Computed values

clean (0001) face of Al<sub>2</sub>O<sub>3</sub> in the alpha phase, surface Al atom (bonded to 3 O, and to C of the adsorbate; 0.5 Å above the adsorbate-free surface's top heavy atom) beside reacted AlMe2(OiPr) (split into C4H10AlO (on Al and O) and CH3 (on Al)), θ = 0.73 nm⁻² by HSE06 ΔSCF on r2SCAN+rVV10 geometries (remark: its lab check passed, but had no case like this; its calibration, in a metal, may not carry over; other products may be lower) => BE(Al 2p3/2) relative to E<sub>vac</sub> of the surface prior to adsorption (single-line experimental calibration) 77.99 eV